Simulation summary

formula; system; method; remark; result
the aqueous cleavage of the Ga-O bond of Ga(OH)2(H2O)-OZn(OH)(H2O)2 (a cluster model of an oxide of In, Ga, Zn or Sn, such as IGZO or ITO) by F⁻; 3 further explicit waters, etchant at 1 mol/L, a path on which the metal first binds the new group; LC-ωPBE-D3(BJ)/SMD//B3LYP-D4; "this method missed its lab check; includes the metal's uptake of water; the metal may hold too few waters; forms with a further bridge, which can be much lower, were left out"; "Gibbs free energy of association of the separated reactants into the reactant complex at 25 °C 7.6 kJ/mol; activation free energy from the separated reactants to the first transition state (Ga–F bond formation) at 25 °C 34.4 kJ/mol; ΔG of the intermediate vs. separated reactants (bond intact, new ligand other than H2O on the metal, 25 °C) 12.6 kJ/mol; free energy of the second transition state (Ga–O bond breaking) relative to the isolated reactants at 25 °C 34.2 kJ/mol; product-complex free energy at 25 °C, referenced to the free reactants 26.6 kJ/mol"
aqueous cleavage of the Si-N bond of Si(NH2)2(OH)-NHSiH3 (a cluster model of silicon nitride) by NH2OH (by its O); 3 additional explicit water molecules, 1 M etchant, associative mechanism; PBE0-D3(BJ)/SMD//B3LYP-D4; this method missed its lab check; "Gibbs free energy of association of the separated reactants into the reactant complex at 25 °C 11.9 kJ/mol; activation free energy from the separated reactants to the first transition state (Si–O bond formation) at 25 °C 55.7 kJ/mol; Gibbs free energy at 25 °C of adduct intermediate Int1 referenced to the infinitely separated reactants 14.9 kJ/mol; ΔG(separated reactants → adduct Int2) at 25 °C -7.7 kJ/mol; free energy of the third transition state (2 hydrogen transfers) relative to the isolated reactants at 25 °C 49.3 kJ/mol; ΔG(separated reactants → adduct IM3) at 25 °C 30.3 kJ/mol"